Computed values

Q: What does LDA (SIESTA, unrelaxed, basis: double-ζ polarised, mesh ang: 28, transmission mesh ang: 130) give for a Σ5(210) grain boundary in Cu with C in hole 2?
A: The RA product is 0.7958 fΩ m².

Task: estimate the PET-MAD (a learned potential) result for a (11-24) GB in ruthenium decorated with S in void 1, in a supercell 2 times the size of the base cell.
Answer: segregation energy normalized by the number of defects -1.77 eV, γ_GB 1.26 J m-2 and grain boundary expansion 0.455 angstrom